Hf₃Co₃Ge₂Si (P6̄2m) by DFT-PBEsol → mean atomic volume 14.4 Å3/atom